Calculations on spinel cadmium indium oxide [Fd-3m] with r²SCANh yield an E_form of -1.70 eV per atom.